r²SCAN + SOC gives holes in Sc2Rh5SiB2 (P4/mbm) (remark: The undoped crystal's own electrons and holes change the coefficient by 10 μV/K or more up to 10²¹ per cm³ at 300 K, up to 10²¹ at 600 K and up to 10²¹ at 900 K, and the second set's often at heavier doping and lower temperature too. Those values, of which some even have their sign reversed, hang on the overlap, and on giving electrons and holes the same relaxation time. r2SCAN can close a real gap. HSE06 gives these bands no gap) a thermopower at 300 K for a doping level of 1e+18 cm⁻³ of -11 uV/K, a thermopower at 300 K for a doping level of 1e+19 cm⁻³ of -11 uV/K, a thermopower at 300 K for a doping level of 1e+20 cm⁻³ of -11 uV/K and a thermopower at 300 K for a doping level of 1e+21 cm⁻³ of -16 uV/K.